First-principles data

* low-density amorphous InGaZnO$_{4}$ (5.53 g/cm³), Zn atom (with a share of the trapped electrons; neighbours O at 1.99, 2.02 and 2.15 Å; nearest metal Ga at 2.44 Å; 2.67 Å from the defect) at an O vacancy holding one H (charge -1; as H on metal; the missing O was bonded to 2 In and 1 Zn; nearest metals In at 2.0 Å, In at 2.1 Å, Zn at 2.7 Å, Zn at 3.5 Å and In at 3.6 Å): r2SCAN (remark: not checked against measurements; a learned potential made the glass; it may ionize in a larger cell; metals trap two of the electrons, and in HSE06 such forms are almost never as stable as charge +1; without the cell's charged background, about 0.2 eV higher per unit of positive charge; with the core hole its sign may differ) initial-state Zn 1s binding-energy shift (relative to its element's mean in the defect-free film) 0.57 eV, initial-state Zn 1s binding-energy shift (relative to the same atom without the defect) 0.90 eV
* amorphous In-Ga-Zn oxide (In:Ga:Zn = 1:1:2), Zn atom (bonded to 4 O; 3.44 Å from the defect) at an O vacancy (charge 0; the missing O was bonded to 2 Ga and 1 Zn; nearest metals Ga at 1.5 Å, Ga at 1.8 Å, Ga at 3.2 Å, Zn at 3.3 Å and Zn at 3.4 Å): r2SCAN (remark: not checked against measurements; a learned potential made the glass; includes a lasting rearrangement of the glass; with the core hole its sign may differ) initial-state Zn 1s binding-energy shift (relative to its element's mean in the defect-free film) -0.22 eV, initial-state Zn 1s binding-energy shift (relative to the same atom without the defect) -0.01 eV
* amorphous 5:1:6 indium-gallium-zinc oxide, Zn atom (bonded to 5 O; 3.66 Å from the defect) at an O vacancy holding two H (charge 0; as two H on metals; the missing O was bonded to 1 In, 1 Ga and 1 Zn; nearest metals Zn at 1.9 Å, Ga at 1.9 Å, In at 2.3 Å, Zn at 3.4 Å and Zn at 3.5 Å): r2SCAN (remark: not checked against measurements; a learned potential made the glass; with the core hole its sign may differ) initial-state Zn 1s binding-energy shift (relative to its element's mean in the defect-free film) -0.03 eV, initial-state Zn 1s binding-energy shift (relative to the same atom without the defect) 0.00 eV
* amorphous 1:2:1 indium-gallium-zinc oxide, Zn atom (bonded to 4 O; 3.98 Å from the defect) at an O vacancy (charge +2; the missing O was bonded to 2 Ga and 1 Zn; nearest metals Zn at 2.2 Å, Ga at 2.3 Å, Ga at 2.6 Å, Zn at 3.3 Å and Zn at 3.5 Å): r2SCAN (remark: not checked against measurements; a learned potential made the glass; without the cell's charged background, about 0.2 eV higher per unit of positive charge; with the core hole its sign may differ) initial-state Zn 1s binding-energy shift (relative to its element's mean in the defect-free film) -0.25 eV, initial-state Zn 1s binding-energy shift (relative to the same atom without the defect) -0.18 eV
* amorphous In-Zn oxide (In:Zn = 1:5), Zn atom (bonded to 3 O; to 4 O without the defect; 2.38 Å from the defect) at an O vacancy (charge 0; the missing O was bonded to 1 In and 4 Zn; nearest metals Zn at 1.7 Å, Zn at 1.7 Å, In at 2.3 Å, Zn at 2.3 Å and Zn at 2.4 Å): r2SCAN (remark: not checked against measurements; a learned potential made the glass; it may ionize in a larger cell; with the core hole its sign may differ) initial-state Zn 1s binding-energy shift (relative to its element's mean in the defect-free film) 0.74 eV, initial-state Zn 1s binding-energy shift (relative to the same atom without the defect) 0.50 eV
* a-InZnO (In:Zn = 1:3), Zn atom (bonded to 4 O; 3.82 Å from the defect) at an O vacancy (charge 0; the missing O was bonded to 1 In and 3 Zn; nearest metals Zn at 1.6 Å, Zn at 1.8 Å, In at 1.9 Å, Zn at 3.1 Å and Zn at 3.2 Å): r2SCAN (remark: not checked against measurements; a learned potential made the glass; it may ionize in a larger cell; with the core hole its sign may differ) initial-state Zn 1s binding-energy shift (relative to its element's mean in the defect-free film) 0.15 eV, initial-state Zn 1s binding-energy shift (relative to the same atom without the defect) 0.14 eV
* amorphous 2:1:1 indium-gallium-zinc oxide, Zn atom (bonded to 4 O; 3.64 Å from the defect) at an O vacancy (charge +2; the missing O was bonded to 3 In and 1 Zn; nearest metals Zn at 2.1 Å, In at 2.2 Å, In at 2.8 Å, In at 2.9 Å and Ga at 3.1 Å): r2SCAN (remark: not checked against measurements; a learned potential made the glass; includes a lasting rearrangement of the glass; without the cell's charged background, about 0.2 eV higher per unit of positive charge; with the core hole its sign may differ) initial-state Zn 1s binding-energy shift (relative to its element's mean in the defect-free film) -0.06 eV, initial-state Zn 1s binding-energy shift (relative to the same atom without the defect) -0.07 eV
* a-GaZnO (Ga:Zn = 5:1), Zn atom (bonded to 4 O; to 5 O without the defect; 2.31 Å from the defect) at an O vacancy holding one H (charge +1; as H on metal; the missing O was bonded to 2 Ga and 2 Zn; nearest metals Ga at 1.9 Å, Zn at 2.0 Å, Zn at 2.3 Å, Ga at 2.4 Å and Ga at 3.2 Å): r2SCAN (remark: not checked against measurements; a learned potential made the glass; without the cell's charged background, about 0.2 eV higher per unit of positive charge; with the core hole its sign may differ) initial-state Zn 1s binding-energy shift (relative to its element's mean in the defect-free film) -0.09 eV, initial-state Zn 1s binding-energy shift (relative to the same atom without the defect) -0.04 eV
* a-InZnO (In:Zn = 5:1), Zn atom (bonded to 4 O; 2.59 Å from the defect) at interstitial H (charge -1; as H on metal; nearest metals In at 1.9 Å, In at 2.3 Å, Zn at 2.6 Å, Zn at 2.9 Å and In at 3.2 Å): r2SCAN (remark: not checked against measurements; a learned potential made the glass; usually not the lowest form at this charge; without the cell's charged background, about 0.2 eV higher per unit of positive charge; with the core hole its sign may differ) initial-state Zn 1s binding-energy shift (relative to its element's mean in the defect-free film) -0.09 eV, initial-state Zn 1s binding-energy shift (relative to the same atom without the defect) 0.02 eV
* amorphous 1:3:2 indium-gallium-zinc oxide, Zn atom (bonded to 4 O; 3.43 Å from the defect) at interstitial H (charge -1; as H on metal; nearest metals Zn at 1.8 Å, In at 1.8 Å, Ga at 2.6 Å, Zn at 2.9 Å and Zn at 3.0 Å): r2SCAN (remark: not checked against measurements; a learned potential made the glass; usually not the lowest form at this charge; without the cell's charged background, about 0.2 eV higher per unit of positive charge; with the core hole its sign may differ) initial-state Zn 1s binding-energy shift (relative to its element's mean in the defect-free film) -0.23 eV, initial-state Zn 1s binding-energy shift (relative to the same atom without the defect) -0.04 eV
* a-GaZnO (Ga:Zn = 1:5), Zn atom (bonded to 4 O; 3.83 Å from the defect) at interstitial H (charge -1; as H on metal; nearest metals Zn at 1.6 Å, Zn at 1.7 Å, Zn at 2.2 Å, Zn at 2.8 Å and Zn at 3.2 Å): r2SCAN (remark: not checked against measurements; a learned potential made the glass; usually not the lowest form at this charge; includes a lasting rearrangement of the glass; without the cell's charged background, about 0.2 eV higher per unit of positive charge; with the core hole its sign may differ) initial-state Zn 1s binding-energy shift (relative to its element's mean in the defect-free film) -0.02 eV, initial-state Zn 1s binding-energy shift (relative to the same atom without the defect) 0.03 eV
* amorphous Ga-Zn oxide (Ga:Zn = 2:1), Zn atom (bonded to 5 O; 2.41 Å from the defect) at interstitial H (charge -1; as a hydroxyl; nearest metals Zn at 2.4 Å, Zn at 2.5 Å, Zn at 2.6 Å, Zn at 2.8 Å and Ga at 2.8 Å): r2SCAN (remark: not checked against measurements; a learned potential made the glass; metals trap two of the electrons, and in HSE06 such forms are almost never as stable as charge +1; includes a lasting rearrangement of the glass; without the cell's charged background, about 0.2 eV higher per unit of positive charge; with the core hole its sign may differ) initial-state Zn 1s binding-energy shift (relative to its element's mean in the defect-free film) -0.26 eV, initial-state Zn 1s binding-energy shift (relative to the same atom without the defect) 0.17 eV